Calculated properties

According to PBEsol on HSE06 geometries, Ge on Al's site next to Y on Al's site in α-Al2O3 (space group R-3c) (charge 0, spin 1/2, about C3 symmetry, nucleus: Al with 6 O at 1.83 to 2.00 Å, 3.6 Å from the atom with the most spin, mean of 3 alike) (remark: this charge is never the stable one) has a ²⁷Al C$_{Q}$ of 3.00 MHz and a spin density integrated over the atom's Voronoi cell of 0.003 electrons.

At the r2SCAN on HSE06 geometries level, C on N's site next to O on N's site in wurtzite AlN (space group P63mc) (charge +1, spin 1/2, about C1 symmetry, nucleus: Al with 3 N at 1.87 to 1.91 Å and 1 C at 1.95 Å, 1.95 Å from the atom with the most spin) shows a ²⁷Al C$_{Q}$ of 3.72 MHz and a spin density integrated over the atom's Voronoi cell of 0.025 electrons.